DFT results

With DFT (PBEsol), we obtain for YGa5N6 (space group P2/m) a mean distance between the gallium site and the 6 closest atoms of 2.154 Å.